compound	symmetry	case	method	remark	calculated energy band gap [eV]	lab value
ScGe2SbTe5	P3m1	(0001) biaxial strain, ε = +1%	M11	-	3.84	-
C18H4Cl4P4S4	P-1	-	DD-RSH-CAM	doubtful: the cells may differ in a second way, such as a distortion that only some of them made, so their differences needn't come from the stated change	2.42	-
SnSeO5	C2/c	under 3 GPa pressure	HSE06	-	3.80	-
TiAl2BaO6	R3	ordered, space group R3, 33% unlike pairs	HSE06	-	1.99	-
NiIr2CoY2	C2/m	-	HISS	-	0.00	-
InGa2AlSb4	P-42m	-	SOGGA11	-	0.24	-
InNbPt2	P4/mmm	-	HSE06	-	0.00	-
Zr2W2Se3Te5	P3m1	constrained to the W2Mo2Se3Te5 lattice	HSEsol	-	0.00	-
ZnMgHg2Se4	Aem2	-	TPSSh	-	1.02	-
AuInSn4	I-4m2	on the lattice of AuAgSn4	WC	-	0.00	-
TiZr4LiGe4	P4/m	-	HISS+SOC	-	0.00	-
GaTa2Ge	P63/mmc	-	HSE06	-	0.00	-
Cu2ErLaSi2	P-3m1	-	HISS	-	0.00	-
BiCa4Se2Cl	I4/mmm	-	DD-RSH-CAM	-	2.16	-
C28H24N2O4S4	P-1	-	revPBE0	-	2.46	-
InAs	P-6m2	-	mBEEF	-	0.00	InAs (cubic, F-43m): band gap = 0.36 eV (300 K)